Calculations on Sn-doped polar orthorhombic HfO2 (Pca2₁) with Sn on 12.5% of cation sites (zero stress, single Hf28Sn4O64 SQS cell, homogeneous polarization switching with polar and spacer layers interchanged) with PBEsol (remark: the same calculation in r2SCAN+rVV10 missed its lab check; real films switch at far lower fields) yield an intrinsic coercive field from the maximum slope of the switching path, forward of 12.9 MV/cm and an intrinsic coercive field for backward switching, from the steepest slope of the energy path of 13.3 MV/cm.
With rev-vdW-DF2 on r²SCAN+rVV10 geometries, we obtain for Na adatom on free-standing 1L 1H-WS2 with a V_W + 3V_S defect complex of adjacent sites, cut from the upper face (remark: the same calculation in r2SCAN+rVV10 missed its lab check) a −ΔE_ads at the most stable site, relative to the free atom of 2.19 eV, an energy at the top of the pass-through barrier, relative to the atom far from the sheet of -0.49 eV, a ΔE at the most stable site, relative to an adatom on the defect-free sheet of -1.43 eV and a transition-state energy of through-layer migration, adatom on the pristine layer as reference of 0.26 eV.
With r²SCAN+rVV10, we obtain for the reaction [C4H9S]* + Mo(MeCp)(CO)2(NO) → [C4H9S]Mo(MeCp)(CO)(NO)* + CO (Mo(MeCp)(CO)2(NO) = dicarbonyl(methylcyclopentadienyl)(nitrosyl)molybdenum) at a full inhibitor layer of butanethiol (bound by BuSH → C4H9S* + ½ H2; 5.6 per nm²), less one molecule per cell, on bare TiN(100) (1.78 nm² cell) (remark: not checked against measurements; an unconfirmed saddle; other bonds change too; the reference layer relaxed to a lower form) a transition-state energy relative to the separated reactants of 1.74 eV and an Ea from the adsorbed state of 2.33 eV.
With r2SCAN, we obtain for a C–Al defect pair (CSi–AlSi) in α-quartz SiO2 (charge -1, C1 symmetry, local vibrational mode: the highest of 5, mainly a stretch of O-C) (remark: its lab check passed, but had no case like this; may lie within the host's longitudinal optical band) a ¹²C→¹³C isotope shift of the harmonic frequency for the defect's C atom of -18.3 cm^-1 and a ¹⁶O → ¹⁸O isotope shift of the harmonic frequency for an O atom 1.32 Å from the defect C atom of -18.9 cm^-1.
With PBEsol, we obtain for a Cd substitutional on Cu (CdCu) in θ-CuAl2 in I4/mcm, No. 140 (remark: not checked against measurements) an algebraically smallest eigenvalue of Pij, the elastic dipole tensor (positive if the crystal expands) of 8.6 eV, a middle principal value of the elastic dipole tensor Pij (positive = expands the crystal) of 8.6 eV and a P1 (elastic dipole principal values ordered P1 ≥ P2 ≥ P3, positive for dilatation of the crystal) of 10.8 eV.
Calculations on a surface Si atom (bonded to 3 Si, and to Ti of the adsorbate; 0.1 Å below the adsorbate-free surface's top heavy atom; one of 2 alike) beside intact adsorbed Ti(NMe2)4 on bare Si(100), with buckled dimers (p(2×2)) (coverage 0.85 per nm²) with PBEsol ΔSCF on r²SCAN+rVV10 geometries (remark: its lab check passed, but had no case like this; partly dissociated, with a bond stretched by over 18%) yield a Si 2p3/2 core-level binding energy (CLBE, from the surface's pre-adsorption vacuum level, aligned to one measured peak) of 103.82 eV and a Si 2p3/2 binding energy shift relative to the substrate peak of -0.52 eV.
Calculations on an O atom (bonded to 3 Zn; to 4 Zn without the defect; 2.55 Å from the defect) at an O vacancy holding one H (charge +1; as H on metal; the missing O was bonded to 1 In and 4 Zn; nearest metals Zn at 1.8 Å, Zn at 2.2 Å, In at 2.2 Å, Zn at 2.6 Å and Zn at 2.7 Å) in a-In-Zn-O (cation ratio In:Zn = 1:5) with r2SCAN (remark: such values missed their lab check; a learned potential made the glass) yield an oxygen-17 quadrupolar coupling C_Q of 3.23 MHz and an asymmetry ηQ of the quadrupole coupling tensor of 0.10.
With PBEsol, we obtain for Mg/Ta co-substituted wurtzite AlN with cation-site fractions of 25% Mg and 12.5% Ta ((0001) growth plane, -3% biaxial strain, one quasi-random Al30Mg12Ta6N48 simulation cell, free of domain walls) (remark: the same calculation in r2SCAN+rVV10 missed its lab check) an effective piezoelectric coefficient d33,f of a clamped film along the film normal of 4.54 pm/V.